Computed values

rev-vdW-DF2 predicts that MoO2(C2H5)Br* on Mo(110) (remark: this method missed its lab check) has a formation energy (against Mo(s), HBr(g), CH4(g), H2O(g) and H2(g)) of -3.27 eV.
HISS gives an O vacancy near the interface of amorphous Al2O3 on amorphous In3GaZn2O8 (4.2 Å into the amorphous Al2O3 from interface 1, at a site bonded to 3 Al, Fermi level at the VBM of amorphous In3GaZn2O8, against O2 molecules) (remark: one site in one model; not checked against measurements) a formation energy (charge +1) of 2.82 eV and a formation energy (charge 0) of 7.17 eV.
r²SCAN predicts that a substitutional chlorine impurity (Cl_O) in low-density (5.24 g cm⁻³) amorphous InGaZnO4 (at an O site originally bonded to Zn at 1.99 Å, Zn at 2.00 Å, In at 2.05 Å, In at 2.16 Å, Fermi level at the conduction band minimum, against ½Cl2 and ½O2) (remark: a learned potential made the glass; not checked against measurements; one site in one model; includes a lasting rearrangement of the glass) has a formation energy (charge +1) of 1.00 eV.
RPBE//rev-vdW-DF2 gives Ir(Me-amd)(CO) adsorbed on Al/Ir-terminated IrAl(110) (Me-amd: N,N'-dimethylacetamidinate) (remark: the same calculation in rev-vdW-DF2 missed its lab check) a formation energy (against Ir(s), CH4(g), NH3(g), H2O(g) and H2(g)) of 7.06 eV.
optB88-vdW//rev-vdW-DF2 gives CH3CH(CH2)OH* on Ni(111) (remark: the same calculation in rev-vdW-DF2 missed its lab check) a formation energy (against CH4(g), H2O(g) and H2(g)) of 2.02 eV.
HSE06 (relaxed in HSE06) predicts that interstitial molecular O2 in amorphous indium zinc oxide (In:Zn = 1:5) (at a site beside a void where it rests at charge 0 as a triplet O2 molecule, with O bonded to In at 2.62 Å, and O bonded to Zn at 2.44 Å, Fermi level at the conduction band minimum, against O2 gas) (remark: a learned potential made the glass; not checked against measurements, and a related check on crystals missed; without dispersion; one site in one model) has a formation energy (charge 0) of 1.06 eV.
optB88-vdW//rev-vdW-DF2 gives CN on Al-terminated Al3Ta(110) (remark: the same calculation in rev-vdW-DF2 missed its lab check) a formation energy (against CH4(g), NH3(g) and H2(g)) of 2.16 eV.
r2SCAN+rVV10//rev-vdW-DF2 predicts that CF3 on I-precovered Rh(111) (4.0 I/nm²) (1.01 nm² cell) (remark: the same calculation in rev-vdW-DF2 missed its lab check on clean surfaces; the slab's lower magnetic state isn't used) has a formation energy (against HF(g), CH4(g) and H2(g)) of 1.98 eV and a change in adsorption energy from the clean surface (positive if weaker) of -0.02 eV.
RPBE//rev-vdW-DF2 predicts that Ta((CH3)3CN)(HN(CH3)2)(N(CH3)2)2(NH2) adsorbed on N-terminated ε-TaN(10-11) (remark: the same calculation in rev-vdW-DF2 missed its lab check) has a formation energy (against Ta(s), CH4(g), NH3(g) and H2(g)) of 8.88 eV.
HSE06 (relaxed in HSE06) gives the O-site F dopant in amorphous InGaZnO (In/Ga/Zn = 2/1/3) (at an O site originally bonded to In at 2.05 Å, Zn at 2.16 Å, In at 2.28 Å, In at 2.29 Å, Fermi level at the conduction band minimum, against ½F2 and ½O2) (remark: a learned potential made the glass; not checked against measurements; one site in one model) a formation energy (charge +1) of -1.36 eV.
r2SCAN+rVV10//rev-vdW-DF2 gives PO adsorbed on RhSi(011) (MnP type, b < a < c setting) with Si termination (remark: the same calculation in rev-vdW-DF2 missed its lab check) a formation energy (against H2O(g), PH3(g) and H2(g)) of -1.44 eV.
rev-vdW-DF2 gives CH2C(O)CC(CH)O* on Ir(211) (remark: this method missed its lab check) a formation energy (against CH4(g), H2O(g) and H2(g)) of 5.01 eV.